ZnGaInO4 in P2/m, substitutional technetium on the gallium site, with its cations ordered, in its lowest form at each charge; DFT-r2SCAN (remark: the supercell may bias an open shell's anisotropy; not checked against measurements); dE_f/dε for biaxial strain in the (001) plane, tension positive, q = 0: -98 meV/%; ∂E_form/∂ε for [100] uniaxial loading with free lateral relaxation, tensile strain positive, charge 0: 7 meV/%
ferroelectric orthorhombic hafnium oxide, Zr_Hf center, lowest formation energy configuration for each q; DFT-HSE06 (remark: the supercell may bias an open shell's anisotropy; not checked against measurements); biaxial strain coefficient of the formation energy ((001) plane, tensile strain positive) in charge state -1, Fermi energy at the valence-band maximum: -58 meV/%; formation energy strain slope, uniaxial tension ∥ [100], q = -1, E_F − E_VBM = 0: 14 meV/%
alpha-alumina, Oᵢ center, lowest formation energy configuration for each q; DFT-r2SCAN (remark: the supercell may bias an open shell's anisotropy; not checked against measurements); biaxial strain coefficient of the formation energy ((001) plane, tensile strain positive) in charge state +1, Fermi energy at the valence-band maximum: -174 meV/%; strain derivative of the defect formation energy for uniaxial stress along [100] (tensile strain positive), charge state +1, E_F at the VBM, minimum over defect orientations: -110 meV/%; strain coefficient of the formation energy (tension positive) for uniaxial loading along [100] with free lateral relaxation, most positive over orientations, charge +1, Fermi level at E_V: -37 meV/%
low quartz (silica), nearest-neighbor V_Si–F_O pair, lowest formation energy configuration for each q; DD-r2SCAN (remark: the supercell may bias an open shell's anisotropy; not checked against measurements); dE_f/dε for biaxial strain in the (001) plane, tension positive, q = 0: -64 meV/%; strain derivative of the defect formation energy for uniaxial stress along [100] (tensile strain positive), charge state 0, minimum over defect orientations: -46 meV/%; strain derivative of the defect formation energy for uniaxial stress along [100] (tensile strain positive), charge state 0, maximum over defect orientations: 5 meV/%